First-principles data

Task: estimate the HSE06 result for Hf2ZrVO8 (hafnium zirconium vanadium oxide) (Cmmm) (-3.6% biaxial strain in the (001) plane, other dimensions held).
Answer: net magnetization 0.08 μB/atom

Task: estimate the PBE result for intermetallic FeCo9 (P-6m2) (at 4.5 GPa).
Answer: net magnetization 1.64 μB/atom

Q: What does LDA give for intermetallic Co2PtNi (Cmmm)?
A: The net magnetization is 1.12 μB/atom.

Q: What does PBE give for Co4SnP (P-6m2) (at 16 GPa)?
A: The net magnetization is 0.00 μB/atom.

Task: estimate the PBEsol result for Sr2RuNbO6 (strontium ruthenium niobium oxide) (I4/m) (-3% uniaxial strain along [110], other dimensions held).
Answer: net magnetization 0.10 μB/atom

Task: estimate the PBEsol result for VPtSi (vanadium platinum silicide) (F-43m) (on the lattice of TaPtSi).
Answer: net magnetization 0.33 μB/atom

Q: What does PBE give for Pd3Ni3Mn2N2 (palladium nickel manganese nitride) (P4mm) (+1.6% uniaxial strain along [001], other dimensions held)?
A: The net magnetization is 1.01 μB/atom.

Task: estimate the PBE result for Mg4Ni5Ga6 (R3m).
Answer: net magnetization 0.00 μB/atom